{"formula": "V_O–2H complex near the Al₂O₃/GaN(0001) interface", "case": "0.8 Å into amorphous Al₂O₃ from interface 1 (Ga face, (0001), of GaN)", "xc": "r²SCAN", "remark": "one site in one model; not checked against measurements", "binding energy (positive if bound) relative to 2 separate atoms of interstitial H 5.1 Å into the amorphous Al2O3 (Fermi level at the CBM of GaN) [eV]": 0.73}
{"formula": "a shorted capacitor of wurtzite Al0.67Sc0.33N (0001) between Mo(110) electrodes", "case": "8 cation planes thick, ordered alloy with zigzag chains of the rarer cation, bcc Mo strained to fit the film, abrupt single-domain model, with 1 N removed and 1 O added for each outermost cation at its top interface, polarized toward the top interface", "xc": "r²SCAN+rVV10", "remark": "not checked against measurements", "out-of-plane E-field in the film (negative if depolarizing) [MV/cm]": 0.1}
{"formula": "theta-Al₂O₃", "case": "hafnium substituting for aluminum (HfAl), on Al bonded to 6 O at 1.93 Å on average, magnetization 0 μB per cell at charge +1 and 1 μB per cell at charge 0", "xc": "r²SCAN + one-dimensional multiphonon theory with HSE06 coupling", "remark": "from an extrapolated curve; near or past the s-wave limit, so it only shows fast capture; such values missed their lab check badly, and real capture can be far faster", "direct multiphonon-emission cross section for conduction-band electron capture at 300 K, q = +1 [cm²]": 1.5e-13}
{"formula": "reaction Hf(N(CH3)2)2CpN* + H* → Hf(N(CH3)2)CpN* + HN(CH3)2* on Hf/N-terminated HfN(100)", "xc": "harmonic transition-state theory on optB88-vdW//rev-vdW-DF2", "remark": "the same calculation in rev-vdW-DF2 missed its lab check on barriers; a much lower path may exist", "log10 of the forward reaction rate per site in s⁻¹ at unit coverages and 200 °C": -9.7, "log10 of the forward reaction rate per site in s⁻¹ at unit coverages and 300 °C": -5.6, "log10 of the forward reaction rate per site in s⁻¹ at unit coverages and 400 °C": -2.8, "lg(k_rev/s⁻¹) at 300 °C, site-normalised, unit coverages": -2.1}
{"formula": "amorphous InGaZnO_x (In/Ga/Zn molar ratio 2/1/3)", "case": "Ga atom (bonded to 4 O; 2.63 Å from the defect) at interstitial H (charge -1; as a hydroxyl; nearest metals Ga at 2.3 Å, Zn at 2.6 Å, Ga at 2.6 Å, In at 2.8 Å and In at 2.8 Å)", "xc": "HSE06 on r²SCAN geometries", "remark": "such values missed their lab check; a learned potential made the glass; metals trap two of the electrons, and in HSE06 such forms are almost never as stable as charge +1; includes a lasting rearrangement of the glass", "C_Q(⁷¹Ga) [MHz]": 9.7}
{"formula": "clean Si₀.₅Ge₀.₅(100)-p(2×2) with buckled dimers", "case": "etch step CH2F2(g) → CH2F (on 1 Ge) + F (on 1 Si) (CH2F2 breaking its C-F bond), simulation cell of 1.22 nm²", "xc": "transition-state theory on rev-vdW-DF2//r²SCAN+rVV10", "remark": "not checked against measurements; one random arrangement of the alloy", "common logarithm of the rate in s⁻¹ per empty site for crossing the barrier from the gas at 1 Torr and 25 °C": -0.6, "common logarithm of the rate in s⁻¹ per empty site for crossing the barrier from the gas at 1 Torr and 250 °C": 0.3, "common logarithm of the rate in s⁻¹ per empty site for crossing the barrier from the gas at 1 Torr and 600 °C": 1.1, "base-10 logarithm of the first-order rate constant in s⁻¹ for reaction of the adsorbed reactant at 25 °C": 6.3, "base-10 logarithm of the first-order rate constant in s⁻¹ for reaction of the adsorbed reactant at 250 °C": 8.5}
{"formula": "amorphous InGaO_x (In/Ga = 1/1)", "case": "O atom (bonded to 2 In and 2 Ga at 1.90 to 2.34 Å), quenched structure 6, no defects", "xc": "HSE06 on r²SCAN geometries", "remark": "such values missed their lab check; a learned potential made the glass", "¹⁷O quadrupole coupling C_Q (eQV_zz/h) [MHz]": 4.67}
{"formula": "hydroxylated wurtzite ZnO(10-10), with 3.0 terminal OH, 3.0 bridging OH and 3.0 H2O per nm²", "case": "reaction O-H* + SiH3(NiPr2) → O-SiH3* + HNiPr2 (first ligand exchange), 1.34 nm² cell", "xc": "r²SCAN+rVV10", "remark": "not checked against measurements", "ΔE_ads before reaction (negative if bound) [eV]": -0.71, "reaction energy ΔE, separated reactants → separated products [eV]": -0.23, "reaction energy ΔE, separated reactants → separated products, at the most favorable site found [eV]": -0.76, "reaction energy to the adsorbed product state, referenced to the separated reactants, before desorption [eV]": -0.99, "energy cost of desorbing the gaseous product from the surface [eV]": 0.75}
{"formula": "wurtzite GaN", "case": "fluorine–manganese complex (Fᵢ–Mn_Ga), charge +1, spin 1, about Cs symmetry, nucleus: Ga with 4 N at 1.93 to 1.98 Å, 3.23 Å from the atom with the most spin, mean of 2 alike", "xc": "r²SCAN on HSE06 geometries", "remark": "may be spin-contaminated", "⁶⁹Ga quadrupolar coupling constant CQ [MHz]": 19.4, "site spin magnetisation (Voronoi-cell integration) [electrons]": 0.005}
{"formula": "monoclinic HfO₂", "sg": "No. 14", "case": "vacancy–scandium complex (VO–ScHf), 4-fold Hf-coordinated O site, mean distance 2.20 Å, total magnetic moment 1 μB for q = 0 and 0 μB for q = -1, metastable configuration for q = 0", "xc": "DD-r²SCAN", "remark": "such values missed their lab check", "Eem for electron capture at q = 0 (vertical, if radiative) [eV]": 1.07, "vertical photoionization energy for electron emission from charge state -1 [eV]": 3.08}
{"formula": "reactant complex of the gas-phase protolysis Ir(MeCp)(chd) + HBr → Ir(chd)Br + MeCpH", "case": "singlet; MeCpH: 1-methylcyclopentadiene, chd: 1,3-cyclohexadiene", "xc": "PBE0-D3(BJ)//ωB97X-D3(BJ)", "remark": "not checked against measurements", "enthalpy relative to the separated reactants at 298 K [kJ mol⁻¹]": -30.1}
{"formula": "pristine aluminum (111) substrate", "case": "O atom (bonded to N, and to Al of the surface) of intact adsorbed N2O, at a coverage of 0.91/nm²", "xc": "PBEsol ΔSCF on r²SCAN+rVV10 geometries", "remark": "not checked against measurements; at best metastable, as a reacted form is lower", "BE(O 1s) + Φ(adsorbate-free surface) − BE(O 1s, O bonded to N in N₂O gas) [eV]": -6.42}
{"formula": "V-doped ZnO (P63mc, 2.78% of Zn sites substituted, 1.2×10²¹ cm⁻³)", "case": "neutral dopants on a regular lattice, r2SCAN cell of the dopant-free crystal, SOC off", "xc": "HSE06 on r²SCAN geometries", "remark": "not checked against measurements", "EF − EC (rigid-band approximation, undoped host at the same electron concentration) [eV]": 1.175, "g(EF) of the undoped host in the rigid-band model at equal electron concentration [per eV per cm³]": 1.9e+21}
{"formula": "amorphous In-Ga-Zn oxide (In:Ga:Zn = 2:1:2)", "case": "In atom (neighbours O at 2.10, 2.10, 2.15, 2.27, 2.34 and 2.34 Å; nearest metal Zn at 2.89 Å; 3.76 Å from the defect) at interstitial H (charge +1; as a hydroxyl; nearest metals Zn at 2.5 Å, Ga at 2.5 Å, Zn at 2.5 Å, In at 2.7 Å and In at 2.7 Å)", "xc": "r²SCAN", "remark": "not checked against measurements; a learned potential made the glass; includes a lasting rearrangement of the glass; without the cell's charged background, about 0.2 eV higher per unit of positive charge; with the core hole its sign may differ", "initial-state indium 1s core-electron binding energy minus its mean value in the film without defects [eV]": -0.10, "ΔEB(In 1s, initial state) with respect to the same site in the defect-free cell [eV]": 0.45}
{"formula": "cubic zinc-blende Zn₀.₆₇Mg₀.₃₃O with In substituted on 8.33% of the cation sites and 4.17% of the cation sites left vacant for charge compensation", "case": "0 GPa, Zn₂₆Mg₁₆In₄O₄₈ quasirandom supercell, single configuration", "xc": "r²SCAN+rVV10", "V/N_cation [Å^3]": 24.05}
{"formula": "CHCHCHC* → CCHCHC* + H* on the Si-terminated (10-11) surface of hexagonal MoSi₂", "xc": "rev-vdW-DF2", "remark": "not checked against measurements", "ΔE_rxn (species adsorbed separately) [eV]": 0.12}
{"formula": "CuInP2S6-type monolayer of CuGaP2Se6 in its polar form", "case": "upward-polarized state, vertical D/ε0 field applied, sign positive up, ionic positions fixed", "xc": "LDA", "remark": "not checked against measurements", "computed electronic band gap with a field of 2 V/nm applied [eV]": 0.899}
{"formula": "isolated slab with 6 metal-atom layers built from bulk ferroelectric Pca21 Hf₀.₅Zr₀.₅O₂ in the (111) orientation", "case": "P along c, Hf and Zr in alternate planes, 1×2 periodicity, 2 OH⁻ on the positive polar surface and 2 H⁺ on the negative polar surface, doping 2 Y_Hf and 1 V_O per 91 Å², dopant sites in the central layers", "xc": "one-shot HSE06 on r²SCAN+rVV10 orbitals and geometries", "remark": "not checked against measurements", "solution energy E_sol with respect to C-type Y₂O₃ and monoclinic HfO₂ [eV per Y]": 0.609}
{"formula": "amorphous InGaZnO_x (In/Ga/Zn molar ratio 1/3/2)", "case": "Ga atom (bonded to 5 O; 3.18 Å from the defect) at an O vacancy with one H 3.9 Å away (charge -1; as H on metal; the missing O was bonded to 1 Ga and 3 Zn; the metals nearest to the vacant site are Ga at 1.6 Å, Zn at 1.6 Å, Ga at 2.0 Å, Ga at 3.2 Å and Ga at 3.3 Å)", "xc": "r²SCAN", "remark": "not checked against measurements; a learned potential made the glass; it may ionize in a larger cell; metals trap two of the electrons, and in HSE06 such forms are almost never as stable as charge +1; without the cell's charged background, about 0.2 eV higher per unit of positive charge; with the core hole its sign may differ", "initial-state gallium 1s core-electron binding energy minus its mean value in the film without defects [eV]": -0.17, "ΔEB(Ga 1s, initial state) with respect to the same site in the defect-free cell [eV]": -0.14}
{"formula": "gas-phase ligand metathesis Ti(N(CH₃)₂)4 + BCl₃ ⟶ Ti(N(CH₃)₂)3Cl + BCl₂N(CH₃)₂", "xc": "ωB97M-V//ωB97X-D3(BJ)", "remark": "not checked against measurements", "enthalpy of activation at 298 K (singlet pathway, from separated reactants) [kJ mol⁻¹]": -120.2}
{"formula": "Sn-O scission by H₃PO₄(aq) in Sn(CH₃)₂(OH)-OSn(OH)₂CH₃ (Sn-oxo resist cluster model)", "case": "explicit solvation by 3 further H2O, 1 mol dm⁻³ etchant, mechanism in which the metal first coordinates the new ligand", "xc": "ωB97M-V/C-PCM//B3LYP-D4", "remark": "this method missed its lab check; rough, as its top isn't a saddle; the metal has fewer neighbors than in many solids, so may react far more easily than its film; the metal may hold too few waters; ωB97M-V's barriers on metals are below measured ones; forms with a further bridge, which can be much lower, were left out", "activation free energy at 25 °C (largest rise from the reactants or any earlier minimum) [kJ mol⁻¹]": 37.1, "log10 of the pseudo-first-order Eyring rate constant per bond in s⁻¹ at 25 °C and 1 mol/L etchant": 6.3}
{"formula": "β-ZrF4(100)", "case": "reaction Zr* + 4 F* + 3 Hacnac(g) → Zr vacancy + ZrF(acnac)3(g) + 3 HF(g) (acnac = 4-iminopent-2-en-2-olate) at a top Zr atom (originally bonded to 6 F), 1.54 nm² cell", "xc": "RPBE//r²SCAN+rVV10", "remark": "r2SCAN+rVV10 missed its lab check on which materials etch", "overall reaction energy per atom removed [eV]": 2.31}
{"formula": "an extra B atom in amorphous Al60Ti40", "case": "mean over cells, without zero-point energy", "xc": "RPBE on rescaled r²SCAN geometries", "remark": "not checked against measurements; a learned potential made the glass", "activation energy of permeation per atom, relative to α-rhombohedral B [eV]": 1.06}
{"formula": "reaction Co(tmeda)* → Co(CH3N(CH2)CH2CH2N(CH3)CH3)* + H* on Co/Si-terminated CoSi2(110)", "case": "tmeda: tetramethylethylenediamine", "xc": "rev-vdW-DF2", "remark": "this method puts whole depositions too far uphill", "ΔE_rxn (species adsorbed separately) [eV]": -0.03}
{"formula": "H₂O* dissociation into OH* + H* on the Ir(111) surface at an acac coverage of 3.1 nm⁻²", "case": "1.61 nm² cell, acac: acetylacetonate", "xc": "harmonic transition-state theory on r²SCAN+rVV10//rev-vdW-DF2", "remark": "the same calculation in rev-vdW-DF2 missed its lab check on clean surfaces' barriers; the layer rearranges into a lower form than its reference; the layer has a lower arrangement that the search missed; the barrier may be too high, as the path starts above the reactants' lowest state; counts from the reactant's rearranged layer; the top may be too high, as its layer is in a higher form than the reactant's; the search may have missed a lower arrangement of the layer", "200 °C forward rate constant, log10(k/s⁻¹)": 3.6, "300 °C forward rate constant, log10(k/s⁻¹)": 5.3, "400 °C forward rate constant, log10(k/s⁻¹)": 6.5}
{"formula": "elementary step SiH₄(ads) → SiH₃(ads) + H(ads) on NiSi(111) terminated by both Ni and Si, at a 1-dimethylamino-2-propoxide precoverage of 1.9 nm⁻²", "case": "1.54 nm² cell, dmap: 1-dimethylamino-2-propoxide", "xc": "harmonic transition-state theory on optB88-vdW//rev-vdW-DF2", "remark": "the same calculation in rev-vdW-DF2 missed its lab check on clean surfaces' barriers; the layer rearranges into a lower form than its reference; the layer has a lower arrangement that the search missed", "lg(k_rev/s⁻¹) at 300 °C, site-normalised, unit coverages": -0.8}
{"formula": "gas-phase dissociation MgCpCl → MgCl + Cp", "xc": "CCSD(T)//ωB97X-D3(BJ)", "remark": "not checked against measurements", "bond cleavage energy at 0 K [eV]": 3.66}
{"formula": "amorphous InGaO_x (In/Ga = 1/5)", "case": "Ga atom (bonded to 5 O; 3.93 Å from the defect) at an O vacancy holding one H (charge -1; as H on metal; the missing O was bonded to 4 Ga; nearest metals Ga at 1.4 Å, Ga at 1.8 Å, Ga at 2.3 Å, Ga at 2.5 Å and Ga at 3.3 Å)", "xc": "HSE06 on r²SCAN geometries", "remark": "such values missed their lab check; a learned potential made the glass; it may ionize in a larger cell; metals trap two of the electrons, and in HSE06 such forms are almost never as stable as charge +1", "C_Q(⁷¹Ga) [MHz]": 27.0}
{"formula": "carbon at an interstitial site near the interface of nitrided SiO₂ with the polar basal faces of 4H-SiC", "case": "1.2 Å into the amorphous SiO2 from interface 1, the Si face, (0001), of 4H-SiC against nitrided SiO2, bonded to 1 C + 1 H at charge +2, bonded to 1 C + 1 H + 2 Si at charge -2", "xc": "HSE06", "remark": "one site in one model; the defect moves or rebonds away from this site; this method missed its lab check", "isotropic C-13 hyperfine coupling of the atom with the largest spin density, charge state -1 [MHz]": 65.5}
{"formula": "4H-SiC", "case": "silicon monovacancy neighboring vanadium substituting for silicon, ground-state structure at each charge state q", "xc": "HSE06", "remark": "the spin is unsure; not checked against measurements", "(2-/-) defect level above the top of the valence band [eV]": 2.40, "pressure coefficient of the (-1/-2) transition level relative to the valence band maximum [meV/GPa]": 1, "rate of change with pressure of EC − ET for the (-1/-2) level [meV/GPa]": 1}
{"formula": "hydroxylated anatase TiO₂(001) (4.7 terminal OH nm⁻²)", "case": "reaction O-H* + TiF4 → O-TiF3* + HF (first ligand exchange), A = 1.28 nm² per surface cell", "xc": "r²SCAN+rVV10", "remark": "this method missed its lab check on barriers; the saddle covers only part of the step", "ΔE‡ (from the adsorbed state) [eV]": 0.50, "apparent barrier referenced to separated reactants [eV]": -0.63, "reverse barrier height with respect to the products in their adsorbed state [eV]": 0.09, "overall kinetic barrier for reaction and desorption (largest cumulative climb between any state and a later one) [eV]": 0.87}
{"formula": "V_O near the a-La₂O₃/a-HfO₂ interface", "case": "interface 1, depth 2.3 Å into a-La₂O₃, 4 lanthanum neighbors", "xc": "HSE06", "remark": "one site in one model; a metastable level; the glass itself may hold the carrier; includes a wider rearrangement of the stack; a lower structure may be missing; this method missed its lab check", "defect level (+2/+1) above EV of a-La₂O₃ [eV]": 3.84, "(+2/+1) charge transition level below the CBM of amorphous La₂O₃ [eV]": 0.88, "defect level (+2/+1) above EV of a-HfO₂ [eV]": 4.53, "(+2/+1) charge transition level below the CBM of amorphous HfO₂ [eV]": 1.02}